{"formula": "B1 La1 Pd1 Rh2", "sg": "P4/mmm", "xc": "DFT-r2SCAN", "mean imaginary dielectric constant ε₂ due to interband transitions at wavelengths of 800 to 2500 nm": 16}
{"formula": "B1 Co4 Er1", "sg": "P6/mmm", "xc": "DFT-r2SCAN", "modulus of elasticity in shear [GPa]": 78.3, "Young's modulus [GPa]": 204, "negative ratio of transverse to axial strain": 0.30, "mass density [g/cm³]": 9.47, "bulk modulus B [GPa]": 172, "universal anisotropy index (5G_V/GR + KV/KR − 6)": 0.08}